{"compound": "4H-SiC", "space_group": "P63mc", "system": "Cl on C's site next to P on C's site, 4H polytype, charge 0, Cs symmetry, atom: the defect's P, with 4 Si as neighbours", "method": "r2SCAN meta-GGA", "single-atom (Einstein) wavenumber (stiffest axis, with all other atoms held) [cm-1]": 530, "single-atom (Einstein) wavenumber (middle axis, with all other atoms held) [cm-1]": 501, "single-atom (Einstein) wavenumber (softest axis, with all other atoms held) [cm-1]": 422}